| Crystal | Symmetry | System | Functional | Remark | Result |
|---|---|---|---|---|---|
| Ni_S defect in a free-standing 1T-HfS₂ monolayer | - | - | HSE06 hybrid DFT | a further charge may be stable | most stable charge with Fermi level in mid gap 1 e; highest stable charge 2 e; lowest stable charge 0.00 e |
| wurtzite gallium(III) nitride | #186 | B atom occupying a Ga lattice site next to a Mg atom occupying a Ga lattice site, charge 0, spin 1/2, about C1 symmetry, nucleus: Ga with 4 N at 1.92 to 1.94 Å, 1.93 Å from the atom with the most spin | r2SCAN on HSE06 geometries | - | quadrupole coupling eQVzz/h of ⁶⁹Ga 10.5 MHz; net spin on the atom (in its Voronoi cell) -0.006 electrons |